Q: What does r2SCAN+rVV10 give for monoclinic Sr2Sb2S5 (space group P2_1/c)?
A: The mean atoms-in-molecules (AIM) charge on Sr is 1.55 e, the mean atoms-in-molecules (AIM) charge on Sb is 1.20 e and the mean atoms-in-molecules (AIM) charge on S is -1.10 e.

Q: What does r²SCAN give for Ag7Ge (space group Fm-3m)?
A: The mean atoms-in-molecules (AIM) charge on Ag is 0.00 e and the mean atoms-in-molecules (AIM) charge on Ge is 0.01 e.

Task: estimate the r²SCAN result for orthorhombic Rh5Ir3 (space group Pmm2).
Answer: mean atoms-in-molecules (AIM) charge on Rh 0.04 e and mean atoms-in-molecules (AIM) charge on Ir -0.06 e

Task: estimate the r²SCAN result for rhombohedral Ti8CN4 (space group R-3m).
Answer: mean atoms-in-molecules (AIM) charge on Ti 1.24 e, mean atoms-in-molecules (AIM) charge on C -2.25 e and mean atoms-in-molecules (AIM) charge on N -1.91 e

Q: What does r²SCAN give for orthorhombic La3PtZn3 (space group Imm2)?
A: The mean atoms-in-molecules (AIM) charge on La is 1.26 e, the mean atoms-in-molecules (AIM) charge on Pt is -1.55 e and the mean atoms-in-molecules (AIM) charge on Zn is -0.74 e.

Task: estimate the r²SCAN result for rhombohedral Sr2CaPd2Pt7 (space group R-3m).
Answer: mean atoms-in-molecules (AIM) charge on Sr 1.38 e, mean atoms-in-molecules (AIM) charge on Ca 1.50 e, mean atoms-in-molecules (AIM) charge on Pd -0.19 e and mean atoms-in-molecules (AIM) charge on Pt -0.55 e

Task: estimate the r²SCAN result for monoclinic SrHg2Sn2 (space group C2/m).
Answer: mean atoms-in-molecules (AIM) charge on Sr 1.43 e, mean atoms-in-molecules (AIM) charge on Hg -0.55 e and mean atoms-in-molecules (AIM) charge on Sn -0.16 e

Task: estimate the r2SCAN+rVV10 result for orthorhombic Sr3Pt4Sb4 (space group Immm).
Answer: mean atoms-in-molecules (AIM) charge on Sr 1.44 e, mean atoms-in-molecules (AIM) charge on Pt -1.06 e and mean atoms-in-molecules (AIM) charge on Sb -0.02 e

Task: estimate the r²SCAN result for orthorhombic La2Au3Al4Si2 (space group Cmmm).
Answer: mean atoms-in-molecules (AIM) charge on La 1.54 e, mean atoms-in-molecules (AIM) charge on Au -2.97 e, mean atoms-in-molecules (AIM) charge on Al 1.75 e and mean atoms-in-molecules (AIM) charge on Si -0.58 e

Task: estimate the r2SCAN+rVV10 result for hexagonal ZrTe2 (zirconium(IV) telluride) (space group P6_3mc).
Answer: mean atoms-in-molecules (AIM) charge on Zr 1.77 e and mean atoms-in-molecules (AIM) charge on Te -0.88 e

Q: What does r²SCAN give for Mo4Ga20Te (space group I4/m)?
A: The mean atoms-in-molecules (AIM) charge on Mo is 0.09 e, the mean atoms-in-molecules (AIM) charge on Ga is 0.02 e and the mean atoms-in-molecules (AIM) charge on Te is -0.78 e.

Q: What does r2SCAN+rVV10 give for rhombohedral Sn4Te3S (space group R-3m)?
A: The mean atoms-in-molecules (AIM) charge on Sn is 0.78 e, the mean atoms-in-molecules (AIM) charge on Te is -0.69 e and the mean atoms-in-molecules (AIM) charge on S is -1.02 e.

Q: What does r²SCAN give for orthorhombic Hf6NiRu5 (space group Immm)?
A: The mean atoms-in-molecules (AIM) charge on Hf is 1.55 e, the mean atoms-in-molecules (AIM) charge on Ni is -1.00 e and the mean atoms-in-molecules (AIM) charge on Ru is -1.66 e.

Task: estimate the r²SCAN result for tetragonal LaNiRhSnAs (space group P4/nmm).
Answer: mean atoms-in-molecules (AIM) charge on La 1.58 e, mean atoms-in-molecules (AIM) charge on Ni -0.23 e, mean atoms-in-molecules (AIM) charge on Rh -0.80 e, mean atoms-in-molecules (AIM) charge on Sn 0.04 e and mean atoms-in-molecules (AIM) charge on As -0.59 e

Q: What does r²SCAN give for monoclinic RaSi7N10 (space group Pc)?
A: The mean atoms-in-molecules (AIM) charge on Ra is 1.63 e, the mean atoms-in-molecules (AIM) charge on Si is 3.20 e and the mean atoms-in-molecules (AIM) charge on N is -2.40 e.

Task: estimate the r2SCAN+U result for TlBaPuCl6 (space group Cc).
Answer: mean atoms-in-molecules (AIM) charge on Tl 0.79 e, mean atoms-in-molecules (AIM) charge on Ba 1.65 e, mean atoms-in-molecules (AIM) charge on Pu 2.05 e and mean atoms-in-molecules (AIM) charge on Cl -0.75 e

Q: What does r²SCAN give for orthorhombic Pt5Ga3 (space group Pbam)?
A: The mean atoms-in-molecules (AIM) charge on Pt is -0.56 e and the mean atoms-in-molecules (AIM) charge on Ga is 0.93 e.

Task: estimate the r²SCAN result for tetragonal Au2PdAl (space group P4/mmm).
Answer: mean atoms-in-molecules (AIM) charge on Au -0.68 e, mean atoms-in-molecules (AIM) charge on Pd -0.35 e and mean atoms-in-molecules (AIM) charge on Al 1.70 e

Q: What does r²SCAN give for tetragonal Ca2Ni4AlSn3 (space group P-4m2)?
A: The mean atoms-in-molecules (AIM) charge on Ca is 1.41 e, the mean atoms-in-molecules (AIM) charge on Ni is -0.86 e, the mean atoms-in-molecules (AIM) charge on Al is 1.23 e and the mean atoms-in-molecules (AIM) charge on Sn is -0.20 e.

Q: What does r²SCAN give for tetragonal CaMg8Pd4 (space group I4/mmm)?
A: The mean atoms-in-molecules (AIM) charge on Ca is 1.33 e, the mean atoms-in-molecules (AIM) charge on Mg is 1.30 e and the mean atoms-in-molecules (AIM) charge on Pd is -2.92 e.

Q: What does r2SCAN+U give for tetragonal copper(II) chromite (space group I4_1/amd)?
A: The mean atoms-in-molecules (AIM) charge on Cu is 1.16 e, the mean atoms-in-molecules (AIM) charge on Cr is 1.86 e and the mean atoms-in-molecules (AIM) charge on O is -1.22 e.

Q: What does r²SCAN give for orthorhombic LuGa2 (space group Imma)?
A: The mean atoms-in-molecules (AIM) charge on Lu is 1.47 e and the mean atoms-in-molecules (AIM) charge on Ga is -0.73 e.

Q: What does r²SCAN give for monoclinic VMoPd3 (space group C2/m)?
A: The mean atoms-in-molecules (AIM) charge on V is 1.12 e, the mean atoms-in-molecules (AIM) charge on Mo is 0.58 e and the mean atoms-in-molecules (AIM) charge on Pd is -0.57 e.

Task: estimate the r²SCAN result for tetragonal Sc2Mg2AgAu2Zn (space group P-4m2).
Answer: mean atoms-in-molecules (AIM) charge on Sc 1.58 e, mean atoms-in-molecules (AIM) charge on Mg 1.57 e, mean atoms-in-molecules (AIM) charge on Ag -1.15 e, mean atoms-in-molecules (AIM) charge on Au -2.10 e and mean atoms-in-molecules (AIM) charge on Zn -0.94 e